tetragonal (P42/nmc) ZrO₂ co-doped with 6.25 at.% Si and 6.25 at.% Ce (cation basis), cell and ions relaxed to zero stress, single Zr₂₈Si₂Ce₂O₆₄ SQS cell
functional: r2SCAN+rVV10
remark: the tetragonal cell is distorted, and is tetragonal only on average
density: 5.983 g/cm^3

TiN (space group Fm-3m), in shear on (110) along [1-10], other stresses relaxed
functional: r²SCAN
remark: not checked against measurements; in r2SCAN an instability sets in before the peak
engineering shear strain at peak shear stress: 21 %

gas-phase electron-impact dissociative ionization CF₂ClI + e⁻ → F⁺ + CFClI + 2e⁻
functional: CCSD(T)//ωB97X-D3(BJ)
thermodynamic threshold energy at 0 K: 22.11 eV

polar orthorhombic (Pca21) Hf0.5Zr0.5O2 with La on 6.25% of the cation sites and compensating vacancies on 1.56% of the O sites, (111) film at -2% biaxial strain, one quasi-random Hf15Zr15La2O63 cell, single domain, axis 1 the long one and 3 along the polarization as counted from fluorite
functional: r²SCAN
remark: not checked against measurements
piezoelectric charge constant d33,f of a clamped film, perpendicular to the film plane: -6.51 pm/V

zincblende GeSi, Ru-on-Si substitution
functional: r2SCAN with HSE06 band edges
remark: a further charge may be stable; a charge may not be stable
most positive stable charge state: 0.00 e
lowest thermodynamically stable charge state: -1 e

AlH_ads → Al_ads + H_ads on the (111) surface of copper
functional: harmonic transition-state theory on optB88-vdW//rev-vdW-DF2
remark: the same calculation in rev-vdW-DF2 missed its lab check on barriers
log10 of the forward rate constant in s⁻¹ at 200 °C: 6.9
log10 of the forward rate constant in s⁻¹ at 300 °C: 8.0
log10 of the forward rate constant in s⁻¹ at 400 °C: 8.7
log10 of the reverse reaction rate per site in s⁻¹ at unit coverages and 300 °C: 10.8

otherwise clean Si(001)-2×1, band of the Ge-H stretch of GeH bonded to three Si (one mode per cell) at the reacting site before the step H* + H* → H2(g) (at neighbouring atoms of two dimers in one row (Si-H and Ge-H)), 2.4 nm² cell
functional: rev-vdW-DF2
band position (harmonic approximation): 1990 cm⁻¹

NaCl-type Ga₀.₇₅Sc₀.₂₅N with Al substituting 25% of the cations, cell and ions relaxed to zero stress, single Ga₂₄Sc₁₂Al₁₂N₄₈ SQS cell
functional: LDA
remark: the same calculation in r2SCAN+rVV10 missed its lab check
energy above the wurtzite phase: 326.0 meV per formula unit

dissociation of adsorbed CH₃CH into adsorbed CH₂CH and H on the Al/Co-terminated CoAl(110) surface
functional: rev-vdW-DF2
transition-state C–H bond length for the bond being broken: 1.50 Å
abs(ν_imag) at the TS, rigid slab: 780 cm⁻¹
Bader charge on the adsorbate in the transition state (net): -0.81 e
change in forward activation energy on including zero-point energy: -0.05 eV

non-crystalline Ga-Zn oxide of metal composition Ga:Zn = 5:1, O atom (bonded to 4 Ga; 2.90 Å from the defect) at an O vacancy (charge 0; the missing O was bonded to 3 Ga; nearest metals Ga at 1.6 Å, Ga at 1.6 Å, Ga at 2.3 Å, Ga at 3.3 Å and Ga at 3.7 Å)
functional: r²SCAN
remark: not checked against measurements; a learned potential made the glass; with the core hole its sign may differ
initial-state oxygen 1s core-electron binding energy minus its mean value in the film without defects: 0.22 eV
initial-state O 1s core-level binding energy shift relative to the same atom in the defect-free structure: -0.16 eV

Mo adatom on pseudomorphic 2 ML Ir/Ru(0001)
functional: transition-state theory on r2SCAN+rVV10
remark: not checked against measurements; the program warned about an electronic state; the added element's arrangement is assumed
hopping rate per path in the easiest direction at 25 °C: 88 s⁻¹
hopping rate per path in the easiest direction at 100 °C: 12000 s⁻¹
hopping rate per path in the easiest direction at 250 °C: 3.3e+06 s⁻¹
hopping rate per path in the easiest direction at 400 °C: 7.4e+07 s⁻¹

amorphous In-Ga-Zn-O (In:Ga:Zn = 1:1:2), O atom (of a hydroxyl; neighbours Ga at 1.85 Å (which has 4 O), In at 2.36 Å (4 O), In at 2.44 Å (5 O); H at 0.984 Å; 0.98 Å from the defect) at interstitial H (charge -1; as a hydroxyl; nearest metals Ga at 2.4 Å, In at 2.7 Å, In at 2.8 Å, Zn at 3.0 Å and In at 3.0 Å)
functional: LAK ΔSCF on r2SCAN geometries
remark: a learned potential made the glass; it may ionize in a larger cell; metals trap two of the electrons, and in HSE06 such forms are almost never as stable as charge +1; includes a lasting rearrangement of the glass; without the cell's charged background, about 0.2 eV higher per unit of positive charge
XPS chemical shift ΔE_b of the O 1s level relative to its mean in the defect-free film: 1.05 eV

carbon interstitial in the subsurface region of Rh(100), 1.7 C atoms/nm², lowest-energy site within 2.15 Å below the surface
functional: rev-vdW-DF2
largest atomic displacement in the host lattice: 0.26 Å
host strain energy E_strain: 0.70 eV

amorphous InGaZnO4, O atom (of a hydroxyl; neighbours Ga at 1.93 Å (which has 4 O), Ga at 1.95 Å (5 O); H at 0.978 Å; 0.98 Å from the defect) at interstitial H (charge +1; as a hydroxyl; nearest metals Ga at 2.4 Å, Ga at 2.5 Å, Zn at 2.7 Å, Ga at 3.0 Å and Ga at 3.1 Å)
functional: r2SCAN ΔSCF
remark: a learned potential made the glass; without the cell's charged background, about 0.2 eV higher per unit of positive charge
XPS chemical shift ΔE_b of the O 1s level relative to its mean in the defect-free film: 2.29 eV

ZrO₂:Y,Gd (P21/c monoclinic), Y on 6.25% and Gd on 6.25% of cation sites, compensating vacancies on 3.12% of O sites, cell and ions relaxed to zero stress, single Zr₂₈Y₂Gd₂O₆₂ SQS cell
functional: HSE06 on r2SCAN+rVV10 geometries
remark: not checked against measurements; a more distorted form of the stress-free polar phase is lower; 4f levels left out
highest occupied electronic level measured from that of the polar Pca2_1 structure, with energies lined up at the anions: -0.05 eV
conduction band minimum relative to that of the polar Pca21 phase (aligned at the anions): 0.04 eV

amorphous Ga-Zn oxide (Ga:Zn = 1:2), O atom (bonded to 4 Zn; 3.91 Å from the defect) at interstitial H (charge -1; as H on metal; nearest metals Ga at 1.5 Å, Zn at 2.2 Å, Zn at 2.3 Å, Zn at 2.9 Å and Zn at 3.4 Å)
functional: r²SCAN
remark: such values missed their lab check; a learned potential made the glass; usually not the lowest form at this charge
C_Q (e²qQ/h) of ¹⁷O: 1.90 MHz
asymmetry η_Q of the quadrupole coupling tensor: 0.80